Simulation summary

We ran PBEsol on YSc2Al3N6 (Cm) and found that its ⟨d_NN⟩ (Y site, 4-fold coordination) is 2.192 Å. We ran PBEsol on Ga2YBN4 (Cm) and found that its ⟨d_NN⟩ (Y site, 4-fold coordination) is 2.142 Å. When Sc2YInO6 (Cm) is calculated with PBEsol, the ⟨d_NN⟩ (Y site, 4-fold coordination) is 2.169 Å. We ran PBEsol on YGaAl4N6 (Cm) and found that its ⟨d_NN⟩ (Y site, 4-fold coordination) is 2.165 Å. When In2Y3Al3N8 (Pm) is calculated with PBE, the ⟨d_NN⟩ (Y site, 4-fold coordination) is 2.269 Å. We ran PBEsol on Sc2Y3B3N8 (Pm) and found that its ⟨d_NN⟩ (Y site, 4-fold coordination) is 2.222 Å. When Y4Ga3BN8 (Pm) is calculated with PBE, the ⟨d_NN⟩ (Y site, 4-fold coordination) is 2.293 Å. When Y2ScBN4 (Cm) is calculated with PBEsol, the ⟨d_NN⟩ (Y site, 4-fold coordination) is 2.264 Å.